Calculated properties

At the PBEsol level, W<sub>2</sub>Ir<sub>3</sub>Zn (space group No. 123) shows a cell volume per atom of 14 Å3/atom.